crystal & case & theory & remark & log10 of the rate of crossing the barrier in s⁻¹ (from the gas at 1 Torr, per free site, 25 °C) & log10 of the rate of crossing the barrier in s⁻¹ (from the gas at 1 Torr, per free site, 250 °C) & log10 of the rate of crossing the barrier in s⁻¹ (from the gas at 1 Torr, per free site, 600 °C) & log10 of the rate constant of crossing the barrier in s⁻¹ (from the adsorbed state, 25 °C) & log10 of the rate constant of crossing the barrier in s⁻¹ (from the adsorbed state, 250 °C) & log10 of the rate constant of crossing the barrier in s⁻¹ (from the adsorbed state, 600 °C) \\
\hline
Si(100)-(2×1), with one H on each dimer atom & etch step H2O2(g) → H2O (near the surface, with no covalent bond to it) + O (on its neighbour Si), with the surface's Si-Si parted (the first reaction of H2O2 near the C-Si dimer bond of (*Si)2(*SiH)CH; C in place of the reacting Si atom), 1.18 nm² cell & transition-state theory on rev-vdW-DF2//r2SCAN+rVV10 & r2SCAN+rVV10 missed its lab check on barriers; another bond may react more easily & 0.9 & 1.5 & 2.1 & 5.6 & 8.3 & 9.8 \\